DFT results

hydroxylated monoclinic ZrO2(-111), with 4.5 bridging OH per nm², full inhibitor layer of aniline (bound by aniline + OH* → C6H6N* + H2O), 1.33 nm² cell, 2.3 molecules per nm² / r2SCAN+rVV10 / mean length of the N-Zr bonds to the surface 2.18 Å / mean length of the C-Zr bonds to the surface 2.80 Å / mean Bader charge of a molecule's largest adsorbed fragment -0.63 e / change in the cell's dipole moment from the uninhibited surface (positive if its positive end points outward) -0.12 e Å